Computed values

MgTi2Mo (space group P4/mmm, #123) by PBEsol+DMFT -> largest screened d-shell local moment in the paramagnetic phase 0.151 μB, largest instantaneous d-shell magnetic moment 1.720 μB, quasiparticle mass enhancement 1.161
ordered MoS0.5Te1.5 (space group P-3m1, #164) by PBEsol+DMFT -> largest screened d-shell local moment in the paramagnetic phase 0.103 μB, largest instantaneous d-shell magnetic moment 1.782 μB
CrGe2 (space group P6222) by PBEsol+DMFT -> largest screened d-shell local moment in the paramagnetic phase 0.263 μB, largest instantaneous d-shell magnetic moment 1.988 μB
TiVRhGa (space group F-43m, #216) by PBEsol+DMFT -> largest screened d-shell local moment in the paramagnetic phase 2.573 μB, largest instantaneous d-shell magnetic moment 2.921 μB
NdFeSi3 (space group Fmm2) by PBEsol+DMFT -> largest screened d-shell local moment in the paramagnetic phase 0.131 μB, largest instantaneous d-shell magnetic moment 1.615 μB, quasiparticle mass enhancement 1.170
In2CuO4 (space group I4/mmm, #139) by PBEsol+DMFT -> largest screened d-shell local moment in the paramagnetic phase 0.469 μB, largest instantaneous d-shell magnetic moment 0.891 μB, quasiparticle mass enhancement 3.720
VMn3Ge2C2 (space group P3m1, #156) by PBEsol+DMFT -> largest screened d-shell local moment in the paramagnetic phase 1.702 μB, largest instantaneous d-shell magnetic moment 2.439 μB
HfMo2Si6 (space group C222, #21) by PBEsol+DMFT -> largest screened d-shell local moment in the paramagnetic phase 0.060 μB, largest instantaneous d-shell magnetic moment 1.708 μB, quasiparticle mass enhancement 1.051